Calculated properties

In<sub>3</sub>Ga<sub>2</sub>AsBi<sub>4</sub> in R3m, at the lattice parameters of In<sub>3</sub>Ga<sub>2</sub>AsSb<sub>4</sub>
functional: HISS
calculated E<sub>g</sub>: 0.00 eV

MgSnSe<sub>2</sub> in R-3m
functional: GGA-PBEsol
incompressibility: 60 GPa

Zr2Ta2Au in I4/mmm
functional: PET-OMAD-S (machine-learned potential)
incompressibility: 140 GPa

Ba<sub>4</sub>N<sub>2</sub>FI in R-3m
functional: PBEsol0
elastic stiffness c33: 76.60 GPa
elastic stiffness c44: 22.48 GPa
polycrystalline Poisson's ratio ν (Hill average): 0.297
isotropic aggregate V<sub>P</sub>: 3.679 km s⁻¹
polycrystalline transverse sound velocity: 1.977 km s⁻¹
Debye temperature derived from elastic moduli: 221.5 K